P2Se5 in Fdd2
functional: optB88-vdW
electron effective mass m*: 0.83 m_0

NaSrAs in F-43m, cubic
functional: GGA-PBEsol
electron effective mass m*: 0.17 m_0

MgBeGe2AsP3 in P1, triclinic
functional: GGA-PBEsol
electron effective mass m*: 0.22 m_0

TaIrCuAl in F-43m, cubic
functional: mBEEF
remark: doubtful: the gap is so narrow that the bands may be inverted
electron effective mass m*: 0.33 m_0

BaSrCdB2O6 in Cm
functional: r2SCAN+D3(BJ)
electron effective mass m*: 0.46 m_0

ScInAl2O6 in P-3m1, trigonal
functional: HISS
electron effective mass m*: 0.48 m_0

Ba2LaAsO6 in C2/m
functional: r²SCAN
remark: doubtful
electron effective mass m*: 0.57 m_0

ordered Cd0.5Zn0.5SiAs2 in I-4, tetragonal
functional: WC
electron effective mass m*: 0.06 m_0